crystal & case & method & remark & result \\
\hline
regular Si-O bond near the interface of SiO2 on the polar faces of GaN & 1.3 Å into the amorphous SiO2 from interface 1, the Ga face, (0001), of GaN against SiO2, total charge 0, reaction: Si-O + H2O → Si-OH + H-O & HSE06 & one path at one site in one model; an end point may not be fully relaxed; the path dips below its end; the products have a lower arrangement; not checked against measurements & energy of the final state relative to the neutral site alone and H2O in the gas -0.98 eV \\
wurtzite ZnO(0001) with a bridging hydroxyl coverage of 5.6 OH/nm² & reaction O-H* + SiH2Cl2 → O-SiH2Cl* + HCl (first ligand exchange), 1.08 nm² cell & HSE06-D3(BJ)//r²SCAN+rVV10 & not checked against measurements; the polar slab has an unscreened field & reaction energy (from the separated reactants to the separated products, at the best site found) -0.84 eV \\